Computed values

formula; system; method; net Hirshfeld charge on the Zr atom [e]; Hirshfeld charge of the Si(CH3)3 ligand [e]; Hirshfeld charge per OMe ligand [e]; Hirshfeld Nα − Nβ for the Zr atom; SiMe3 Hirshfeld spin population; spin population on each methoxido ligand from Hirshfeld analysis
gaseous Zr(SiMe3)(OMe)3⁺; doublet, cation of: trimethoxo(trimethylsilyl)zirconium; ωB97X-D3(BJ); 0.86; 0.49; -0.12; 0.37; 0.63; 0